Calculated properties

Task: estimate the r2SCAN result for tetragonal AgBi₂ [I4/mcm, tetragonal].
Answer: computed bandgap 0.00 eV
As measured, AgBi2 (phase not stated) has a band gap of 0 eV (a metal, no gap).

Q: What does r2SCAN give for Li3Be2V2F13 [P312]?
A: The volume per atom is 12.0 Å³ per atom.